a single Mo adatom on Mo(110) with In in a quarter of its top layer was studied in r2SCAN+rVV10 (remark: the added element's arrangement is assumed), where its nearest Mo neighbor distance in the transition-state geometry of the most favorable hop equals 2.24 angstrom, its transition-state height above the clean surface's topmost atom, for the lowest-barrier hop equals 1.49 angstrom, its net Bader charge at the saddle point of the lowest-energy hopping path equals 0.13 e and its absolute value of the Hirshfeld-projected spin moment on the adatom, easiest-hop TS equals 2.72 μ_B.
a single adatom of Co on the Ru(0001) substrate capped with one pseudomorphic Mo layer was studied in r2SCAN+rVV10 (remark: functionals disagree on its spin; the added element's arrangement is assumed), where its nearest-neighbor Mo distance at the lowest-energy site equals 2.45 angstrom, its Δz from the clean surface's topmost atom, at the most stable binding site equals 1.87 angstrom, its Bader charge at the preferred adsorption site equals -0.17 e and its absolute value of the Hirshfeld-projected spin moment on the adatom, most stable site equals 2.03 μ_B.